Computed values

| compound | symmetry | theory | calculated energy band gap [eV] |
|---|---|---|---|
| BaAgTe2S4 | I-42m | r2SCAN+rVV10 | 0.0 |
| InPaV<sub>2</sub>O<sub>8</sub> | No. 82 | r²SCAN | 0.3 |
| CsRhF6 | R-3 | HSE | 2.0 |
| CsAuThSe3 | Cmcm | HSE | 2.5 |
| KAlVCl6 | P-31c | HSE | 4.3 |
| Fe<sub>6</sub>O<sub>7</sub>F<sub>5</sub> | No. 1 | r2SCAN+U | 0.6 |
| Na<sub>2</sub>SrGdF<sub>8</sub> | No. 119 | HSE | 0.0 |
| MgInIO<sub>6</sub> | No. 163 | r²SCAN | 2.6 |